Calculated properties

gaseous NbCl5(py), name: pentachloro(pyridine)niobium | ωB97X-D3(BJ) | charge on the Nb atom from Hirshfeld population analysis (HPA) 0.71 e | least positive Hirshfeld partial charge among the chlorine atoms -0.20 e | most positive chlorine Hirshfeld atomic charge -0.13 e | net Hirshfeld charge of the pyridine ligand 0.22 e
Nb4N3 (niobium nitride) (I4/mmm), chlorine trapped by the nitrogen vacancy, lowest-energy N site, Cl coordinated by 6 Nb and 8 N | PBEsol on rescaled r²SCAN geometries (remark: not checked against measurements; includes the vacancy's move to another kind of site) | interstitial Cl–vacancy binding energy without zero-point correction (positive = attractive) 0.91 eV | trapping energy of interstitial chlorine at the vacancy (positive if trapping is favourable, including r2SCAN zero-point energy) 0.91 eV